First-principles data

* W2MoSe3Te3 (P3m1), at 2 GPa: r²SCAN+rVV10 average DOS within approximately ±0.2 eV of the Fermi level 0.330 states/eV per atom
* Co3Ni5B8 (Cm): PBEsol (remark: doubtful: the average over energy may be far from the value at the Fermi level itself, and can even change the other way) average DOS within approximately ±0.4 eV of the Fermi level 0.491 states/eV per atom
* In4NP2Sb (P3m1), P3m1 order with 10% unlike pairs: r²SCAN enthalpy of formation -0.08 eV per atom
* lutetium hafnate (Lu2Hf2O7) (C2/m): PBEsol absorption edge at α = 10 μm⁻¹ 5.415 eV, optical reflectance for 589 nm light 11.61 %, n(589 nm) 2.034, extinction coefficient at 589 nm 0.000, n(193 nm) 2.563, extinction coefficient at 193 nm 0.866